Computed values

We ran harmonic transition-state theory on r2SCAN+rVV10//rev-vdW-DF2 on the reaction Al(CH3)Cl2* → AlCl2* + CH3* on Al-terminated NiAl(100) (remark: the same calculation in rev-vdW-DF2 missed its lab check on barriers) and found that its log10(k1/s⁻¹), forward step, T = 200 °C is 5.7, its log10(k1/s⁻¹), forward step, T = 300 °C is 6.8, its log10(k1/s⁻¹), forward step, T = 400 °C is 7.6, its log10(k_rev/s⁻¹) at 300 °C, per site at unit coverages is 7.8 and its common logarithm of the reaction probability per molecule striking the surface from the gas at 300 °C is 0.0. We ran binary-encounter-Bethe (BEB) theory on G0W0 levels//ωB97X-D3(BJ) on gaseous ZrCl3(OMe) (name: trichloro(methoxo)zirconium) (remark: not checked against measurements) and found that its total electron-impact ionization cross section Q_ion(100 eV) is 18.3 Å², its total electron-impact ionization cross section Q_ion(200 eV) is 14.4 Å², its total electron-impact ionization cross section Q_ion(500 eV) is 8.43 Å² and its total electron-impact ionization cross section Q_ion(1000 eV) is 5.09 Å². When the recoil ejection of RuO from the surface of O-modified Ru(10-10) (13.1 O nm⁻² added to the bare surface) (kick along the outward normal to the entire RuO group with the ligands it shares with neighbours, 8 Ru–Ru, 2 Ru–O and 2 O–Ru surface bonds, Ru 1.59 Å beneath the top atom, cell area 0.92 nm², 0 K) is calculated with PBEsol on r2SCAN geometries (remark: the same calculation in r2SCAN missed its lab check on differences between elements' cohesive energies), the ΔE for removal of neutral RuO to infinity (all atoms frozen) is 10.55 eV. We ran PW6B95-D3(BJ)//ωB97X-D3(BJ) on the bimolecular gas-phase exchange MoF5 + AlH(CH3)2 → MoHF4 + Al(CH3)2F (remark: not checked against measurements) and found that its enthalpy change from reactants to products at 298 K is -107.4 kJ/mol. When indium-site beryllium (Be_In) in c-In2O3 (charge +1, spin 1, on the In site with 6 O at a mean 2.19 Å, about C1 symmetry, nucleus: In with 6 O at 2.11 to 2.20 Å, 2.17 Å from the atom with the most spin) is calculated with PBEsol on HSE06 geometries (remark: a lower, rearranged state exists; the isotropic part lacks core polarization), the A_iso(¹¹⁵In) is -67.8 MHz and the axial component of the ¹¹⁵In hyperfine tensor, (A∥ − a_iso)/2 is -1.39 MHz. When the reaction N-Zr(NMe2)3* + N2H4 → N-Zr(NMe2)2(NHNH2)* + HNMe2 (co-reactant's ligand exchange; following N-H* + Zr(NMe2)4 → N-Zr(NMe2)3* + HNMe2; the grafted Zr is bonded to one NH and one NH2 of the surface) on β-Si3N4(0001) with respective NH2 and NH surface densities of 6.0 and 6.0 nm⁻² (1.50 nm² supercell) is calculated with r2SCAN+rVV10, the energy of the slab's highest occupied state with respect to vacuum prior to reaction is -4.28 eV, the slab LUMO energy relative to vacuum before the reaction step is -1.00 eV and the outward dipole change Δμ per cell (TS − initial surface) is 0.29 e Å. We ran DFT-r2SCAN on a Zn atom (bonded to 4 O at 1.95 to 2.00 Å) in non-crystalline Ga-Zn oxide of metal composition Ga:Zn = 1:5 (undefected host, quenched structure no. 3) (remark: such values missed their lab check; a learned potential made the glass) and found that its ⁶⁷Zn C_Q is -18.7 MHz and its quadrupolar asymmetry is 0.42. We ran TASK on r2SCAN geometries on the P6₃mc phase of ZnO with 2.08% of its zinc atoms replaced by germanium (8.8×10²⁰ cm⁻³) (neutral impurities periodically arranged on sites of 3m symmetry, undoped crystal's r2SCAN cell dimensions, no spin-orbit interaction) (remark: not checked against measurements) and found that its number of conduction-band electrons per donor is 2. We ran DFT-r2SCAN on substitutional hafnium on an copper site in a-Cu50Ta50 (unweighted average over sites) (remark: not checked against measurements; a learned potential made the glass; only 1 site gave a value; sites were chosen for an easy hop of the host's atom) and found that its binding energy to a neighboring Cu vacancy (positive = attractive) is 0.00 eV and its jump barrier into an adjacent copper vacancy is 0.65 eV. When a scandium–aluminum defect pair (Sc_Ga–Al_Ga) in wurtzite GaN (P63mc) (charge 0, atom: N with 1 Al at 1.88 Å, 2 Ga at 1.94 Å and 1 Sc at 2.07 Å, 1.9 Å from the defect) is calculated with DFT-r2SCAN, the ground-state Bader charge of N is -1.86 e and the Bader charge difference Δq of N (defective minus pristine crystal) is -0.25 e. When mercury-doped InAs (F-43m) with a dopant concentration of 5.6×10²⁰ atoms/cm³ (3.12% of the indium replaced) (ordered doping with neutral centers, lattice parameters constrained to undoped r2SCAN+rVV10 values, excluding spin-orbit coupling) is calculated with DFT-r2SCAN (remark: not checked against measurements), the hole–dopant coupling strength (RMS matrix element × cell volume, Δk = 0.52 Å⁻¹, 0.24 eV from the VBM) is 76 eV Å³. We ran rev-vdW-DF2 on an ordered monolayer of the amine C4H11N (R-NH2 → RNH2*, R = butyl) on clean TiC(100) (packing density 4.29 molecules/nm², 2 per supercell) (remark: this kind of calculation missed its lab check; such changes were mostly too negative) and found that its work function change upon coating is -2.24 eV. We ran harmonic transition-state theory on rev-vdW-DF2 on the reaction MoH2(cyclo[CCHCHCHCH])(Cp)* → MoH2(Cp)* + cyclo[CCHCHCHCH]* on Mo(110) (remark: this method missed its lab check on barriers; an adsorbate's ring lies on the surface, and has nearly left its metal) and found that its log10(k1/s⁻¹), forward step, T = 200 °C is 5.1, its log10(k1/s⁻¹), forward step, T = 300 °C is 6.5 and its log10(k1/s⁻¹), forward step, T = 400 °C is 7.4. We ran LAK on r2SCAN+rVV10 geometries on R3m γ-InSe with 2% P_Se (P concentration 3.4×10²⁰ cm⁻³) (bulk van der Waals crystal, ordered neutral dopants on the site next to 3 In in the layer's lower half along z, lattice fixed at undoped-host r2SCAN+rVV10 values, 3m site, without spin-orbit coupling) (remark: the same calculation in HSE06 missed its lab check; another form is close in energy, and other methods may prefer it) and found that its calculated Eg(doped) − Eg(undoped), taken between host-like band edges is -0.058 eV. We ran optB88-vdW//rev-vdW-DF2 on the reaction Ti(N(CH3)2)2Cl2* → Ti(CH3NCH2)(N(CH3)2)Cl2* + H* on Al-terminated Al3Ti(110) precovered with 7.1 CH3 per nm² (1.4 nm² cell) (remark: the same calculation in rev-vdW-DF2 missed its lab check on clean surfaces' barriers; the layer has a lower arrangement that the search missed; the program warned about an electronic state; the search may have missed a lower arrangement of the layer; the layer is metastable) and found that its transition-state energy relative to the gas-phase reactant is 1.22 eV. We ran r2SCAN+rVV10 on the band of the bend of OH bonded to Si (mixed with the motion of the slab's own bonds; the higher in wavenumber of 2 such; one mode per cell) at the reacting site before the step O-H* + SiCl4 → O-SiCl3* + HCl on amorphous SiO2 slab bearing 4.1 OH per square nanometer of surface (cell area 1.5 nm²) (remark: such values missed their lab check in r2SCAN+rVV10; one small patch, and a learned potential made the glass; less sure, as it couples to atoms that were held) and found that its vibrational frequency in the harmonic approximation is 868 cm^-1. When boron-site potassium (K_B) in zinc-blende BP is calculated with G0W0 from r2SCAN + r2SCAN relaxation energies (remark: not converged with the cell's size; not checked against measurements), the (+/0) charge transition level above the VBM is 0.80 eV and the (0/-) charge transition level above the VBM is 1.35 eV. When gallium-site manganese (Mn_Ga) in zinc-blende GaP (F-43m) (charge 0, spin 2, about C3v symmetry, nucleus: P with 3 Ga at 2.35 to 2.37 Å and 1 Mn at 2.42 Å, 2.42 Å from the atom with the most spin) is calculated with DD-PBE0 on HSE06 geometries (remark: rough, as it's sensitive to the k-mesh; the isotropic part lacks core polarization), the A_iso(³¹P) is -15.3 MHz and the axial hyperfine parameter b of phosphorus-31 (with A∥ = a + 2b) is -14.5 MHz. When a free-standing (0001) film of 4 cation layers cut from hexagonal (P-3m1) La2O3 (per face, 3 O removed and 2 N added, repeated 1 times, per 53 Å² cell, 2×2 periodicity, orientation indexed to a = 3.9 Å, b = 3.9 Å, c = 6.1 Å) is calculated with one-shot HSE06 on r2SCAN+rVV10 orbitals and geometries (remark: not checked against measurements; the k-mesh can miss a band edge), the EA (bulk band edge, mean of both faces) is 0.60 eV. When aluminum-site iron (Fe_Al) in rhombohedral perovskite AlLaO3 (total magnetization (μB): 4 for q = +1, 5 for q = 0) is calculated with DFT-HSE06, the configuration-coordinate difference ΔQ between the q = +1 and q = 0 equilibrium geometries is 2.26 amu^½ Å and the largest atomic displacement between the +1 and 0 charge states is 0.13 Å. We ran r2SCAN+rVV10//rev-vdW-DF2 on the dissociation of adsorbed CH2CHCH2 into adsorbed CH2CHCH and H on Al/Ir-terminated IrAl(110) with 3.9 preadsorbed Al atoms per nm² (surface cell area 1.02 nm²) (remark: not checked against measurements) and found that its ΔE_rxn (species adsorbed separately) is -0.28 eV. We ran DFT-r2SCAN on interstitial Mn in zinc-blende ZnSe (F-43m) and found that its Bader charge of the Mn atom in charge state +2 is 1.08 e and its Bader charge of the Mn atom in charge state +1 is 0.82 e. We ran ωB97M-V/C-PCM//B3LYP-D4 on the Br2-induced oxidation in water of the In–As linkage in an In(OH)2(H2O)–AsH2 cluster representing InAs (pathway other than the lowest located, oxidation via two or more elementary steps, 3 additional waters treated explicitly, 1 molar etchant) (remark: this method missed its lab check; rough, as a constrained structure stands in for a saddle; the metal has fewer neighbors than in many solids, so may react far more easily than its film; the metal may hold too few waters; ωB97M-V's barriers on metals are below measured ones) and found that its Gibbs free energy barrier at 25 °C (largest rise from the reactants or any preceding minimum) is 9.6 kJ/mol. When zirconium-site tantalum (Ta_Zr) in cubic NZr is calculated with DFT-PBEsol (remark: not checked against measurements), the relaxation volume is -3.2 Å^3, the dE_f/dε for biaxial strain in the (001) plane, tension positive is 86 meV/% and the ∂E_form/∂ε for [100] uniaxial loading with free lateral relaxation, tensile strain positive is 36 meV/%. We ran DD-PBE0 on HSE06 geometries on a gallium–gallium defect pair (Ga_As–Ga_As) in zinc-blende AsGa (charge -1, spin 1/2, about C1 symmetry, nucleus: Ga with 4 Ga at 2.39 to 2.55 Å, part of the defect and with the most spin) (remark: sensitive to the k-mesh) and found that its spin density integrated over the atom's Voronoi cell is 0.189 electrons. When V on C's site in 3C-SiC (F-43m) (charge +1, 2 unpaired electrons, V relaxed off the site, like an interstitial beside a vacancy, no free-carrier scattering) is calculated with HSE06 (partly with r2SCAN force constants) + T-matrix and Boltzmann transport (remark: the same calculation in r2SCAN missed its lab check on dopants that give free carriers; the defect's scattering is probably a little low; leaves out scattering by the defect's spin or reorientation; may not be converged in the phonon mesh; rough, as it's largely extrapolated to long waves), the lattice part of the thermal conductivity at 300 K with 1 × 10²¹ defects per cm³ is 53.6 W/m·K. We ran harmonic transition-state theory on optB88-vdW//rev-vdW-DF2 on the reaction Rh(acac)3* → Rh(acac)2* + acac* on Rh(211) precovered with 1.1 acac per nm² (1.78 nm² cell, acac: acetylacetonate) (remark: the same calculation in rev-vdW-DF2 missed its lab check on clean surfaces' barriers; DFT didn't follow the whole path; may be too fast, as any rise to the separated fragments isn't counted) and found that its log10(k1/s⁻¹), forward step, T = 200 °C is -0.6, its log10(k1/s⁻¹), forward step, T = 300 °C is 1.9 and its log10(k1/s⁻¹), forward step, T = 400 °C is 3.6. We ran DFT-r2SCAN on a Zn atom (bonded to 4 O; 2.56 Å from the defect) at an O vacancy holding two H (charge +2; as one H on metal and a hydroxyl; the missing O was bonded to 4 Zn; nearest metals Zn at 1.9 Å, Zn at 1.9 Å, Zn at 2.1 Å, Zn at 3.2 Å and Zn at 3.4 Å) in non-crystalline In-Zn oxide of metal composition In:Zn = 1:3 (remark: not checked against measurements; a learned potential made the glass; without the cell's charged background, about 0.2 eV higher per unit of positive charge; with the core hole its sign may differ) and found that its initial-state chemical shift of the Zn 1s binding energy from its mean in the defect-free film is 0.28 eV and its defect-induced initial-state shift in the Zn 1s binding energy of the same atom is 0.05 eV. We ran HSE06 ΔSCF on r2SCAN geometries on an In atom (neighbours O at 2.11, 2.15, 2.18, 2.21 and 2.36 Å; H at 1.84 Å; nearest metal Ga at 3.14 Å; 1.84 Å from the defect) at an O vacancy with one H 3.6 Å away (charge -1; as H on metal; the missing O was bonded to 3 In; the metals nearest to the vacant site are Ga at 1.7 Å, In at 1.7 Å, In at 2.3 Å, In at 3.1 Å and In at 3.1 Å) in amorphous phase of In-Ga-Zn-O with 3:1:1 cation stoichiometry (remark: not checked against measurements; a learned potential made the glass; it may ionize in a larger cell; metals trap two of the electrons, and in HSE06 such forms are almost never as stable as charge +1; without the cell's charged background, about 0.2 eV higher per unit of positive charge) and found that its ΔEB(In 3d) with respect to the pristine-film In average is -0.08 eV. We ran detailed balance with unit sticking on r2SCAN+rVV10//rev-vdW-DF2 on CH3CH(CH3)NCHCHNC(CH2)CH3 on (010)-oriented NiSi with a mixed Ni/Si terminating layer (crystal axes chosen so that b < a < c) (remark: the same calculation in rev-vdW-DF2 missed its lab check on binding energies) and found that its log₁₀ of the desorption rate coefficient in s⁻¹ at 200 °C is -28.4, its log₁₀ of the desorption rate coefficient in s⁻¹ at 300 °C is -19.7 and its log₁₀ of the desorption rate coefficient in s⁻¹ at 400 °C is -13.7. We ran r2SCAN+rVV10 on the band of the O-H stretch of hydrogen-bonded OH bonded to two Hf (one mode per cell) at the reacting site before the step OH* + MeSO3H → O3SMe* + H2O on hydroxylated m-HfO2(-111) with 2.3 terminal and 2.3 bridging OH groups per nm² (cell area 1.3 nm²) (remark: such values missed their lab check in r2SCAN+rVV10; rough for a hydrogen-bonded group) and found that its fundamental frequency in the Morse oscillator model is 2813 cm^-1. We ran r2SCAN on HSE06 geometries on Nb on Zr's site next to a vacancy of O in monoclinic ZrO2 (P21/c) (charge +2, spin 1/2, on the O site with 3 Zr at a mean 2.09 Å, about C1 symmetry, nucleus: O with 3 Zr at 2.07 to 2.11 Å, 3.64 Å from the atom with the most spin) and found that its oxygen-17 quadrupole coupling constant (QCC) is -1.12 MHz and its spin density integrated over the atom's Voronoi cell is 0.019 electrons.